First-principles data

With B2GP-PLYP-D3(BJ)//ωB97X-D3(BJ), we obtain for the gas-phase dissociative electron attachment e⁻ + SiF(NMe2) → Si(NMe2) + F⁻ (remark: not checked against measurements) a minimum energy thermochemically required for the reaction at 0 K of 2.92 eV.